Calculated properties

Compound  Space group  System  Theory  Remark  Result
aqueous conversion of [WOCl(OH)3(H2O)]⁻ (octahedral, doublet) to [WOCl(OH)3]⁻ (trigonal bipyramidal, doublet)  -  any H2O consumed or released counted as liquid water  ωB97M-V/SMD//B3LYP-D4 with 12 explicit outer waters and a learned potential's vibrations  not checked against measurements; unsure by about 10 kJ/mol  standard Gibbs free energy change at 25 °C 2.0 kJ/mol
α-cristobalite SiO2(101) surface with 2.4 OSi(CH3)3 and 2.4 OH groups per nm²  -  F atom (in a molecule with no bond to the surface; bonded to C; one of 3 alike) of intact adsorbed CF3COOH, adsorption density 0.61 nm⁻²  PBEsol ΔSCF on r²SCAN+rVV10 geometries  not checked against measurements; one of several forms of this termination; at best metastable, as a reacted form is lower  F 1s core-electron binding energy shift (ΔCEBE) relative to F bound to C in an isolated CF3COOH molecule -1.16 eV
gas-phase protolysis Sc(Me-amd)3 + HCl → Sc(Me-amd)2Cl + HMe-amd  -  HMe-amd: N,N'-dimethylacetamidine, Me-amd: N,N'-dimethylacetamidinate  ωB97X-D3(BJ)  -  length of the newly formed Sc–Cl bond in the first product 2.34 angstrom; Mayer bond order between the newly bonded Sc and Cl atoms in the first product 0.95; net atomic charge of Sc in the first product by Hirshfeld partitioning 0.54 e; new H–N bond length in the second product 1.00 angstrom; second-product Mayer bond order for the newly created H–N bond 0.97
tantalum nitride  P-6m2, #187  (10-10) cleavage through a layer of substitutional O on N sites, WC structure type, 2.95 O/nm² = 1 per 4 primitive 2D cells, no net cell charge, interplanar spacing at the cut 1.70 Å, terminations N and Ta on the two faces  RPBE on rescaled r²SCAN geometries  not checked against measurements; may be of another magnetic state; the clean faces are a reconstruction, which may need heat to form  relaxed ΔW_sep per O atom (bulk-to-surface E_seg, negative if embrittling) -2.43 eV; relative change in relaxed cleavage energy compared with the pristine crystal -38.6 %; ideal work of separation to form two relaxed surfaces 1.789 J/m^2
C replacing O, plus added F, near the interface of an amorphous SiO2 layer on amorphous InGaZnO4  -  a-InGaZnO4 side of interface 1, d = 4.0 Å  HSE06  one site in one model; one charge is only metastable; the glass itself may hold the carrier; includes a wider rearrangement of the stack; an unsure charge correction; this method missed its lab check  defect level (+5/+3) above EV of a-InGaZnO4 3.19 eV
zinc oxide  -  N(O)-Ga(Zn) associate, charge 0, Cs symmetry, local vibrational mode: the highest of 4, mainly a stretch of Ga-N  RPBE at r²SCAN's lattice  its lab check passed, but had no case like this  wave number within the harmonic approximation 724 cm^-1
the reaction CH3CH2I* → C2H5* + I* on Ru(0001) precovered with 2.9 CH2CHCH2 per nm²  -  1.02 nm² cell  rev-vdW-DF2  not checked against measurements  energy of reaction with all species adsorbed separately -1.61 eV
amorphous Ga-Zn oxide (Ga:Zn = 5:1)  -  Ga atom (bonded to 4 O at 1.81 to 1.87 Å) (the 3rd highest in coupling of 3 such), defect-free, quenched sample 5  LAK on r²SCAN geometries  such values missed their lab check; a learned potential made the glass  ⁷¹Ga NMR quadrupolar coupling parameter C_Q -15.5 MHz